| Crystal | Space group | Case | Theory | Remark | Specific surface energy [J/m^2] | expt. |
|---|---|---|---|---|---|---|
| Cd2SeS | Pmn21 | (100) surface, 4.3 Å film | RPBE | doubtful: it includes the strain energy of another functional's geometry | 0.15 | - |
| cubic Li3Sb | Pm-3m | (111) face, 11.8 Å film | DFT (LDA) | - | 0.49 | - |
| zinc-blende CdTe | F-43m | (110) face, 11.7 Å film | DFT (LDA) | - | 0.34 | - |
| stishovite (O2Si) | P4_2/mnm | (110) face, 14.8 Å film | PET-MAD-S 1.6 (machine-learned potential) | - | 1.38 | O2Si (amorphous): mean surface energy 0.26 J/m² (siloxane (Si-O-Si) surface) |
| rutile O2V | - | (100) face, 11.3 Å film | vdW-DF2 | doubtful: it includes the strain energy of another functional's geometry | 0.72 | - |
| TaWSi4 | C2/m | (100) surface, 16.0 Å film | DFT (PBEsol) | - | 2.46 | - |
| Pt2GeSi | Pmma | (100) surface, 7.4 Å film | DFT (r2SCAN) | - | 0.72 | - |
| hexagonal Na6SiTe | P-6m2 | (11-20) face, 8.0 Å film | PET-OMat-S (machine-learned potential) | - | 0.26 | - |
| zinc-blende AlP | F-43m | (110) surface, 5.8 Å film | DFT (LDA) | doubtful: it includes the strain energy of another functional's geometry | 1.17 | - |
| tetragonal NaSbZn | P4/nmm | (100) face, 4.4 Å film | CHGNet 0.3.0 (machine-learned potential) | - | 0.12 | - |
| rhombohedral GeSb2Sn | R3m | (11-20) face, 9.7 Å film | DFT (PBE) | - | 0.30 | - |
| monoclinic MgO3Ti | C2/m | (100) face, 12.7 Å film | rigid-ion Morse (force field) | - | 0.69 | - |
| CoCu | P-3m1 | (10-10) surface, 4.3 Å film | MACE-MPA-0 (machine-learned potential) | - | 1.78 | - |
| InAl2P3 | P3m1 | (11-20) surface, 8.0 Å film | DFT (r2SCAN) | - | 0.86 | - |
| α-Cr | - | (110) face, 10.0 Å film | DFT (PBEsol) | doubtful | 3.62 | Cr (Im-3m): mean surface energy 2.3 J/m² (solid-vapor, at the melting point) |
| rock-salt NTi | Fm-3m | (110) face, 9.0 Å film | DFT (PBEsol) | - | 3.10 | - |